First-principles data

r2SCAN+rVV10 and r2SCAN run on CuAu-ordered copper aluminum selenide (space group #115) finished: frequency of the strongest IR mode = 295 cm-1, intensity of the strongest infrared line = 723 km/mol, combined IR intensity of all vibrational modes = 895 km/mol, wavenumber of the highest-lying longitudinal polar phonon = 388 cm-1
r2SCAN run on SrHfF6 (space group #67) finished: frequency of the strongest IR mode = 462 cm-1, intensity of the strongest infrared line = 434 km/mol, combined IR intensity of all vibrational modes = 2206 km/mol, wavenumber of the highest-lying longitudinal polar phonon = 581 cm-1